First-principles data

We ran PBEsol+D3(BJ) on rhombohedral K2Li2SrP2 in R-3m and found that its theoretical band gap is 0.0 eV.

When cubic SrZn2In in F-43m (on the lattice of SrMg2In) is calculated with rSCAN, the theoretical band gap is 0.0 eV.

When monoclinic YTl2BiS4 in P2/m is calculated with GW (G0W0@PBEsol), the theoretical band gap is 1.4 eV.

We ran rMS-RPBEl on cubic Ba2SrSc in F-43m and found that its theoretical band gap is 0.0 eV.

When Mg4Cu4As3P in I4mm is calculated with HSE, the theoretical band gap is 0.3 eV.

We ran r2SCAN+D3(BJ)+SOC on orthorhombic indium tantalate in Pnc2 and found that its theoretical band gap is 4.1 eV.

We ran evGW0@PBEsol on tetragonal beryllium oxide in P42/mnm and found that its theoretical band gap is 10.3 eV. Experimentally, BeO (P63mc) has a band gap of 10.4 eV.

We ran HSE on orthorhombic Mg2CdZn2O5 in Imm2 and found that its theoretical band gap is 2.6 eV.